| Compound | Symmetry | Theory | ε2 at 3 eV excluding the intraband (Drude) term | ε2 at 5 eV excluding the intraband (Drude) term |
|---|---|---|---|---|
| ordered Ta₀.₉₃₇₅Nb₀.₀₆₂₅ | Cmmm, orthorhombic | r²SCAN | 15 | 15 |